Hf2ZrN2 (space group R3m) by LDA (remark: doubtful: it includes the strain energy of another functional's geometry) -> formation energy -1.71 eV/atom
hexagonal lanthanum lutetium oxide (space group P-6m2, #187) by PBE0 -> calculated smallest direct gap 4.274 eV; vs experimental value: LaLuO3 (perovskite, Pnma): optical gap 5.6 eV
Ti2TaC3 (space group P-3m1) by r2SCAN -> formation energy -0.98 eV/atom
hexagonal YbHgSn (space group P6₃mc, #186), +2% (0001) biaxial strain, out-of-plane dimension fixed by r2SCAN -> lowest optical phonon at the zone centre (negative if imaginary) 46.72 cm⁻¹
tetragonal FeAlGe (space group P4/nmm, #129) by LDA (remark: doubtful: it includes the strain energy of another functional's geometry) -> formation energy -0.34 eV/atom
tetragonal Ru₆Zn₂SiGe₃ (space group I4mm, #107) by MACE-MPA-0 (machine-learned potential) -> volume 13.6 Å³/atom
orthorhombic La₂Au₃Ga (space group Pmm2, #25) by r2SCAN+rVV10 (remark: doubtful: it includes the strain energy of another functional's geometry) -> formation energy -0.90 eV/atom
CaAg2In (space group Fm-3m) by r2SCAN -> formation energy -0.31 eV/atom